Relaxed structures from a DFT study of an ordered monolayer of the aminosilane C22H49NSi (O-H* + R-SiMe2(NMe2) → O-SiMe2R* + HNMe2, R = octadecyl) on hydroxylated rutile SnO2(110), with 4.7 terminal OH and 4.7 bridging OH per nm²

They can include metastable forms, forms that only their symmetry keeps from distorting, and reference structures, such as a clean host or a free molecule. Many lattices were held, and may come from another functional. Learned potentials proposed many of the starting structures, and made any amorphous part.

A slab (20 C, 50 H, 36 O, 1 Si and 16 Sn atoms), relaxed in rev-vdW-DF2 with the first 30 atoms held:
123
Lattice="-6.4663 3.6658 0 -5.2423 -3.6658 0 0 0 60" pbc="T T F"
H -10.882 0.142 1
H -8.261 1.975 1
O -8.788 1.294 1.441
O -6.167 3.127 1.441
H -7.765 -0.077 1.69
H -5.144 1.756 1.69
O -7.235 -0.822 2.104
O -4.614 1.011 2.104
O -4.661 -1.713 3.237
O -2.04 0.12 3.237
Sn -9.05 1.777 3.388
Sn -6.429 3.61 3.388
Sn -5.829 -0.04 3.462
Sn -3.208 1.793 3.462
O -9.611 -0.2 3.633
O -6.99 1.633 3.633
O -7.068 -1.057 4.742
O -4.447 0.776 4.742
O -5.293 -3.594 5.446
O -2.672 -1.761 5.446
O -9.216 -0.775 6.71
Sn -10.395 0.911 6.744
O -6.595 1.058 6.71
Sn -7.773 2.744 6.744
Sn -7.157 -0.928 6.799
Sn -4.536 0.904 6.799
O -5.104 -1.074 6.854
O -2.483 0.759 6.854
O -9.052 1.782 8.051
O -6.431 3.615 8.051
O -7.226 -0.837 8.877
O -4.601 0.998 8.872
O -4.697 -1.659 10.046
O -2.078 0.177 10.043
Sn -5.268 -3.634 10.129
Sn -2.644 -1.802 10.127
Sn -8.501 -1.811 10.209
O -9.676 -0.122 10.245
Sn -5.868 0.024 10.196
O -7.052 1.711 10.257
O -7.113 -0.984 11.517
O -4.5 0.835 11.53
O -5.394 -3.463 12.217
O -2.747 -1.645 12.211
O -9.304 -0.697 13.253
O -6.647 1.15 13.372
Sn -3.983 -2.673 13.508
Sn -1.362 -0.844 13.526
Sn -7.234 -0.833 13.583
Sn -4.606 1.007 13.643
O -5.157 -0.995 13.813
O -2.537 0.821 13.8
O -9.027 1.742 14.884
O -6.422 3.62 14.901
H -8.487 0.934 15.264
H -5.859 2.876 15.32
O -7.675 -0.399 15.527
O -4.792 1.619 15.618
H -8.387 -1.038 15.789
H -5.556 -1.375 16.644
H -3.79 -1.093 16.695
C -4.752 -0.846 17.174
Si -5.007 0.999 17.185
H -7.515 1.033 17.3
H -6.827 2.649 17.626
H -1.845 0.949 17.717
C -6.692 1.567 17.792
H -8.765 -0.854 18.104
H -4.707 -1.214 18.209
C -3.754 1.765 18.385
C -2.452 0.989 18.642
H -2.684 -0.063 18.895
H -6.773 1.397 18.879
H -5.023 -2.996 19.1
H -4.307 1.851 19.344
H -6.634 -1.011 19.518
C -6.858 -2.066 19.771
C -5.55 -2.807 20.053
H -9.22 0.993 20.084
H -0.525 -0.142 20.471
H -4.513 -1 20.647
H -7.47 -2.025 20.694
C -4.612 -2.049 20.994
C -9.685 0.995 21.091
H -6.898 1.166 21.12
H -9.772 -0.07 21.384
H -2.24 -0.875 21.802
H -5.067 -1.986 22.002
C -7.352 1.13 22.13
C -8.763 1.717 22.073
H -4.568 1.311 22.152
H -7.41 0.055 22.391
H -6.38 2.921 22.866
H -9.213 1.689 23.085
C -6.431 1.844 23.12
H -7.471 -2.23 23.215
C -5.018 1.262 23.165
H -5.071 0.184 23.416
H -9.289 -0.618 23.91
H -6.879 1.797 24.132
C -2.689 1.388 24.222
C -4.102 1.971 24.162
H -5.141 -2.106 24.314
H -2.745 0.311 24.475
H -6.964 -0.491 24.967
C -7.028 -1.565 25.228
H -4.557 1.923 25.172
C -5.619 -2.152 25.313
H -9.314 1.652 25.411
H -5.682 -3.228 25.564
H -4.658 -0.369 26.076
H -7.5 -1.602 26.23
C -4.724 -1.445 26.332
C -3.314 -2.032 26.416
H -6.972 1.796 26.487
H -9.842 0.565 26.699
H -2.344 -0.231 27.111
H -5.2 -1.49 27.331
C -2.404 -1.296 27.401
C -7.463 1.777 27.475
H -7.49 0.725 27.805
H -6.821 2.334 28.176
H -2.867 -1.313 28.405
